{"compound": "CuLi5I6", "space_group": "P31m, #157", "method": "r2SCAN+D4", "formation energy [eV per atom]": -1.15}
{"compound": "ZrMg2Li", "space_group": "P4/mmm, #123", "method": "r2SCAN", "formation energy [eV per atom]": 0.01}
{"compound": "NbSeS3", "space_group": "P-1", "method": "r2SCAN+rVV10", "formation energy [eV per atom]": -0.73}
{"compound": "AlCuLi", "space_group": "P6_3/mmc, #194", "method": "PBEsol", "formation energy [eV per atom]": -0.19}